Calculated properties

Calculations on gaseous TiMeF2 (name: difluoro(methyl)titanium) with ωB97M-V//ωB97X-D3(BJ) yield a Ti 3d character of the vertically ionized orbital of 70 %, a Ti 4s character of the vertically ionized orbital of 16 %, a C 2p character of the vertically ionized orbital of 6 %, a vacated-MO fraction outside the free atoms' occupied AO shells (vertical ionization) of 5 % and an rms radius of the orbital vacated by ionization without geometry relaxation of 1.2 Å.